Computed values

With r2SCAN+rVV10, we obtain for C11H15NO2 in P2_1 a minimum hydrogen–oxygen bond distance d_min of 0.98 angstrom, a minimum carbon–hydrogen bond distance d_min of 1.08 angstrom, a dNN(C–C) of 1.39 angstrom and a minimum carbon–nitrogen bond distance d_min of 1.46 angstrom.
Calculations on ZrSn2Se4 (zirconium tin selenide) in Pbam with r2SCAN+rVV10 shifted to the HSE06 gap yield a refractive index n along [100] at λ = 589 nm of 3.93, a refractive index along the b axis at 589 nm of 3.85 and a c-axis refractive index at 589 nm of 5.08.
With r2SCAN + SOC, we obtain for C12H9BrCl3NO in P-1 a r²SCAN energy gap with spin-orbit interaction of 3.59 eV.
With DFT (r2SCAN), we obtain for double perovskite Sr2YSbO6 a 2p orbital population per O atom (occupied states) of 5.1 and an O 2p-band center vs. VBM (occupied states) of -1.48 eV.